crystal & space group & functional & result \\
\hline
PbHg2ZnTe3S & Pmm2 & DFT-r2SCAN & average distance d_avg from S to the 4 nearest atoms 2.719 angstrom \\
NaCd2GaSe3S & Cm & DFT-r2SCAN & average distance d_avg from S to the 4 nearest atoms 2.533 angstrom; average distance d_avg from Se to the 4 nearest atoms 2.640 angstrom \\
Na2InAlSe3S & P1 & DFT-r2SCAN & average distance d_avg from S to the 4 nearest atoms 2.574 angstrom \\
AgCuGa2S2Te2 & C2 & DFT-HSE06 & average distance d_avg from S to the 4 nearest atoms 2.418 angstrom \\
MgZn5S2Se4 & Cm & DFT-r2SCAN & average distance d_avg from S to the 4 nearest atoms 2.393 angstrom \\
Ag2In2Se3S & Pm & DFT-r2SCAN & average distance d_avg from S to the 4 nearest atoms 2.461 angstrom; average distance d_avg from Se to the 4 nearest atoms 2.678 angstrom \\
Li2Ga2SeS3 & C2 & DFT-r2SCAN & average distance d_avg from S to the 4 nearest atoms 2.362 angstrom; average distance d_avg from Se to the 4 nearest atoms 2.465 angstrom \\
Mg2Cd3S5 & Cm & DFT-PBEsol & average distance d_avg from S to the 4 nearest atoms 2.492 angstrom \\
LaPbS2Cl & P2_1/m & DFT-HSE06 & average distance d_avg from S to the 4 nearest atoms 2.840 angstrom \\
Ag2ZnSiSe3S & P1 & DFT-r2SCAN & average distance d_avg from S to the 4 nearest atoms 2.393 angstrom \\
CdHg4S3Te2 & Cm & DFT-r2SCAN & average distance d_avg from S to the 4 nearest atoms 2.591 angstrom \\
MgGeZn2S2O2 & Pmm2 & DFT-HSE06 & average distance d_avg from S to the 4 nearest atoms 2.371 angstrom \\
HgZn3S4 & Cm & DFT-HSE06 & average distance d_avg from S to the 4 nearest atoms 2.406 angstrom \\
Cd4S3Te & Pm & DFT-HSE06 & average distance d_avg from S to the 4 nearest atoms 2.573 angstrom \\
In2Sb2Te3SSe2 & Pm & r2SCAN+D3(BJ) & average distance d_avg from S to the 4 nearest atoms 2.810 angstrom; average distance d_avg from Te to the 4 nearest atoms 3.058 angstrom \\
Cu2Ga2Te3S & C2 & DFT-HSE06 & average distance d_avg from S to the 4 nearest atoms 2.334 angstrom; average distance d_avg from Te to the 4 nearest atoms 2.618 angstrom \\